Simulation summary

compound  symmetry  case  method  remark  result
Pd1 Rh2 Ru1  P4/mmm  (110) facet, 3.8 Å film  optB88-vdW  doubtful: it includes the strain energy of another functional's geometry  surface energy 2.55 J/m2
Cl1 N5 S5  C2/c  P incorporated on the N sublattice (PN) (site 1 of 3), 1 in 20  r2SCAN0  -  calculated widest gap near the Fermi level 2.917 eV; calculated gap between filled and empty levels 2.917 eV
Cr2 Mo1 N4 W1  P-6m2  -  HSEsol  -  calculated band gap 0.00 eV
α-Pt2Si  -  Zn incorporated on the Pt sublattice (ZnPt), 1 in 16  PBEsol  -  substitution energy 1.54 eV
Ta4WMo  P4/mmm  (110) surface, 4.5 Å film  PBEsol  -  calculated band gap 0.00 eV
In1 Zr5  Cmmm  (010) facet, 13.6 Å film  r2SCAN  -  mean distance to the nearest neighbour 3.108 Å; distance between the film's outermost nuclei 11.24 Å; shortest distance between two atoms 3.074 Å
Ba1 Nb2 O8 Zr1  P-3m1  (10-10) facet, 5.1 Å film  SevenNet-l3i5 (machine-learned potential)  -  surface energy 1.58 J/m2
SnGeSi2Se8  C2  neutral Se vacancy (site 3 of 4), 48-atom cell, from the pure elements  PBEsol  -  formation energy 1.37 eV
Mo2 Pt1 Ti1  P42/mmc  neutral Ti vacancy defect (VTi), 32-atom cell  r2SCAN+SOC  -  density of states within about 0.4 eV of the Fermi level 1.032 states/eV per atom
Al3 Ba1 Mg9  C2/m  Ag incorporated on the Mg sublattice (AgMg) (10-fold site), 1 in 36  PBEsol  doubtful  density of states within about 0.4 eV of the Fermi level 0.420 states/eV per atom
MgLa2Y  I-4m2  (100) surface, 4.9 Å film  HISS  -  work function 2.65 eV
Cr1 In1 S3  -  neutral S vacancy defect (VS) (next to 1 Cr and 2 In) in a sheet, 20-atom cell  r2SCAN  -  height between the outermost atoms 6.571 Å; mean outward shift of the defect site's first shell of neighbours -0.164 Å; largest shift of a host atom 0.408 Å
SrPO3F  P21/c  neutral Sr vacancy, 24-atom cell  r2SCAN  -  mean outward shift of the defect site's first shell of neighbours 0.111 Å; largest shift of a host atom 0.280 Å
Ca3 Hf1 Pd4  P4/mmm  Zr incorporated on the Hf sublattice (ZrHf), 1 in 4  BEEF-vdW  -  substitution energy 0.01 eV
Mo1 S10 Ta2 W2  Cm  ultrathin sheet, 2 layers  optB88-vdW  -  density of states within about 0.2 eV of the Fermi level 0.254 states/eV per atom
Ru1 Si2 Ta2  C2/m  Nb incorporated on the Ta sublattice (NbTa) (10-fold site), 1 in 12  r2SCAN  -  lattice constant a 9.813 Å; lattice constant b 3.833 Å; lattice constant c 9.070 Å; mean distance from the doped site to its 10 nearest neighbours 2.775 Å; change in volume per atom 0.072 %
H1 S2 V1  R3m  -  r2SCAN+D3(BJ)  -  lattice constant a 3.123 Å; lattice constant c 18.51 Å; density 3.698 g/cm³; mean distance to the nearest neighbour 2.093 Å; mean distance from S to its 6 nearest neighbours 2.385 Å
B4 La3  Immm  neutral B vacancy defect (VB) (site 1 of 2), 35-atom cell  HSE06  -  density of states within about 0.4 eV of the Fermi level 0.528 states/eV per atom
Au8 Pd2 Y1  -  thin film exposing the (100) face, about 7 Å thick (on the ordered crystal's own axes), with Ag for the outermost Au  WC+SOC  doubtful  density of states within about 0.2 eV of the Fermi level 0.431 states/eV per atom
Nb1 W4 Zr1  F-43m  Hf incorporated on the W sublattice (HfW), 1 in 16  SCAN  -  density of states within about 0.4 eV of the Fermi level 0.483 states/eV per atom
Al12 Co2 Ir1 Pt1  Pm  -  PET-OMat-S (machine-learned potential)  -  bulk modulus 98 GPa
As6 Mn4 S3  R3m  P incorporated on the As sublattice (PAs) (site 2 of 4), 1 in 12  SCAN  doubtful: the average over energy may be far from the value at the Fermi level itself, and can even change the other way  density of states within about 0.4 eV of the Fermi level 0.162 states/eV per atom
orthorhombic SmVO3  -  -  MVS  -  net magnetic moment 1.40 μB/atom
Al2 Ni1 Pd3 Zr2  P3m1  -  MACE-MPA-0 (machine-learned potential)  -  volume 16.8 Å³/atom